DFT-PBE gives Y$_4$Ir$_7$Si$_6$ in Im$\bar{3}$m an energy of formation of -1.01 eV per atom.

r2SCAN+rVV10 predicts that Li$_4$CdWN$_4$ in I$\bar{4}$2m has an energy of formation of -0.60 eV per atom.

DFT-r2SCAN gives CoZr$_4$N$_4$ in P4/nmm an energy of formation of -1.70 eV per atom.

DFT-r2SCAN predicts that YMnSi in I4/mmm has an energy of formation of -0.63 eV per atom.

DFT-r2SCAN predicts that SrSi$_2$S$_5$ in Fd$\bar{3}$m has an energy of formation of -1.23 eV per atom.

DFT-r2SCAN predicts that Ag$_3$Cu$_4$F$_{12}$ in I4mm has an energy of formation of -1.55 eV per atom.

DFT-PBE predicts that Ta$_3$Si$_2$B$_4$ in Immm (NSP calculation) has an energy of formation of -0.58 eV per atom.

DFT-PBEsol gives PdTl$_5$Pb$_2$ in I4/m an energy of formation of -0.04 eV per atom.

DFT-r2SCAN predicts that MgIr$_2$P$_2$ in P3$_1$21 has an energy of formation of -0.58 eV per atom.

r2SCAN+U predicts that LiFeO$_2$ in P6$_2$22 has an energy of formation of -1.79 eV per atom. When LiFeO2 (cubic, Fm-3m) is measured, the formation enthalpy is -1.993 eV/atom (298 K).

DFT-r2SCAN predicts that BaMoAl$_4$Ge$_2$ in P4/mmm has an energy of formation of -0.19 eV per atom.

DFT-PBE gives CaCu5-type SrPt$_5$ an energy of formation of -0.54 eV per atom.